First-principles data

- the reaction dmbd* + O* → CH3C(CH)C(CH2)CH3* + OH* on Ru(10-11), dmbd: 2,3-dimethylbutadiene: harmonic transition-state theory on r²SCAN+rVV10//rev-vdW-DF2 (remark: the same calculation in rev-vdW-DF2 missed its lab check on barriers) lg(k_f/s⁻¹) at 200 °C, site-normalised, unit coverages 1.6, lg(k_f/s⁻¹) at 300 °C, site-normalised, unit coverages 3.7, lg(k_f/s⁻¹) at 400 °C, site-normalised, unit coverages 5.2, log10 of the reverse reaction rate per site in s⁻¹ at unit coverages and 300 °C 3.1